compound  space group  case  functional  remark  specific surface energy [J/m2]
B2 Co3 Mn1  Fmm2  (110) facet, 5.4 Å thick film  HSE06  doubtful: it includes the strain energy of another functional's geometry  2.14
Ti3WAl2C2  P3m1  (11-20) surface, 7.5 Å film  PBEsol  -  2.82
O3 Pd1 Ra2  Immm  (100) facet, 7.9 Å thick film  r2SCAN  -  0.94
Ag1 Co3  P-6m2  (11-20) facet, 5.2 Å thick film  HSE06  doubtful: it includes the strain energy of another functional's geometry  1.16